{"formula": "SiH2OCH3 adsorbed on Si-terminated ZrSi2(021) (axes c < a < b)", "xc": "rev-vdW-DF2", "Si-H bond length within the adsorbate [Å]": 1.50}
{"formula": "β-Ga2O3", "sg": "C2/m", "case": "Cu on Ga's site, on the 4i site with 6 O neighbours at a mean 2.00 Å, with the pure elements as reservoirs", "xc": "r2SCAN with HSE06 band edges", "remark": "not checked against measurements", "formation energy with Fermi level in mid gap [eV]": 4.05, "most stable charge with Fermi level in mid gap [e]": 0.00}
{"formula": "elementary step SiOH* + * → OH* + Si* on Ru(10-11)", "xc": "optB88-vdW//rev-vdW-DF2", "remark": "the same calculation in rev-vdW-DF2 missed its lab check", "activation barrier from the adsorbed reactant [eV]": 1.26}
{"formula": "amorphous InGaZnO_x (In/Ga/Zn molar ratio 2/1/1)", "case": "In atom (bonded to 6 O; 2.59 Å from the defect) at interstitial H (charge -1; as a hydroxyl; nearest metals Zn at 2.4 Å, Zn at 2.5 Å, In at 2.6 Å, In at 2.8 Å and In at 3.0 Å)", "xc": "r²SCAN", "remark": "such values missed their lab check, which had only other elements; a learned potential made the glass; metals trap two of the electrons, and in HSE06 such forms are almost never as stable as charge +1; the sign means little, as η is near 1", "quadrupole coupling C_Q of ¹¹⁵In [MHz]": 176, "field-gradient asymmetry η": 0.90}
{"formula": "the aqueous cleavage of the Si-O bond of Si(OSi(OH)3)(OH)2-OSi(OH)3 (a cluster model of SiO2) by HF2⁻", "case": "3 further explicit waters, etchant at 1 mol/L, associative path", "xc": "ωB97M-V/C-PCM//B3LYP-D4", "remark": "this method missed its lab check", "Gibbs energy barrier at 25 °C (largest rise from the reactants or any minimum reached first) [kJ/mol]": 44.4, "log10 of the Eyring rate per bond in s⁻¹ (25 °C, 1 mol/L of etchant)": 5.0}
{"formula": "InGaZnO4 (amorphous, low density, 4.75 g/cm³)", "case": "9 non-hydroxyl O atoms (those within 4 Å of the defect) at interstitial H (charge -1; as a hydroxyl; nearest metals Zn at 2.6 Å, Zn at 2.6 Å, In at 2.7 Å, Ga at 2.8 Å and Ga at 3.1 Å)", "xc": "r²SCAN", "remark": "not checked against measurements; a learned potential made the glass; metals trap two of the electrons, and in HSE06 such forms are almost never as stable as charge +1; without the cell's charged background, about 0.2 eV higher per unit of positive charge", "mean initial-state O 1s binding-energy shift (relative to the same atoms without the defect) [eV]": -0.18}
{"formula": "HfO2:Sr (Pca2₁, 3.12% cation-site substitution, 1.56% of O sites vacant for charge balance)", "case": "(111) film, -1% biaxial strain, Hf31SrO63 SQS cell, single domain, axis 1 = long axis, axis 3 ∥ P (fluorite reference)", "xc": "r2SCAN+rVV10", "remark": "not checked against measurements", "elastic constant C11 [GPa]": 415, "elastic constant C22 [GPa]": 396, "elastic constant C33 [GPa]": 388, "elastic constant C23 [GPa]": 130, "elastic constant C13 [GPa]": 127, "elastic constant C12 [GPa]": 163}
{"formula": "CH3N(CH)CH3 adsorbed on Ni-terminated δ-Ni2Si(100) (axes b < a < c)", "xc": "optB88-vdW//rev-vdW-DF2", "remark": "the same calculation in rev-vdW-DF2 missed its lab check", "formation energy (against CH4(g), NH3(g) and H2(g)) [eV]": 2.57}